Calculated properties

formula, space group, case, method, remark, result
SSe2TeZn4, Pmm2, +2.4% shear strain between [100] and [010], PET-MAD-S 1.6 (machine-learned potential), without LO-TO splitting, maximum zone-center phonon frequency (no LO-TO splitting) 290 cm-1
AuInSn, Pmn21, -, LDA, -, formation energy per atom -0.16 eV per atom
Cu2GeO4, Fddd, "+2% biaxial strain in the (110) plane, other dimensions held", PBEsol, doubtful: it relaxed to a cell whose proportions differ from the given one's by over 8%, minimum optical phonon frequency ω_min at the Γ point (imaginary modes negative) 99.04 cm-1
NiPtSrZn2, Cmcm, -, MACE-MPA-0 (machine-learned potential), -, bulk modulus B0 77 GPa
Br6K2RbSc, R3, -, rev-vdW-DF2, -, average volume per atom 37.3 Å^3/atom
HfNbC2, R-3m, "+3% biaxial strain in the (11-20) plane, other dimensions held", PBEsol, -, intrinsic resistivity at 300 K 26.1 μΩ cm
IrNaTe2, P6_3/mmc, -, HSE06, doubtful, average electron effective mass 0.25 m0
Ge2O6Zr, P-31m, -, PBEsol, -, formation energy per atom -2.31 eV per atom
Ba4OTe3, Pm-3m, -, TPSS, -, hole effective mass (harmonic mean over directions) 1.279 m0
B2NP, R3m, +3% biaxial strain in the (10-10) plane, HSE06, -, average volume per atom 9.1 Å^3/atom
M'-O4TaY, -, +3% shear strain between [010] and [100], HSE06, -, minimum optical phonon frequency ω_min at the Γ point (imaginary modes negative) 115.0 cm-1
half-Heusler BiCoHf, -, -, N12, -, hole effective mass (harmonic mean over directions) 0.424 m0; G_VRH 70.10 GPa; aggregate Young's modulus Y (VRH) 179.6 GPa; elastic stiffness coefficient c11 262.8 GPa; elastic stiffness coefficient c12 73.37 GPa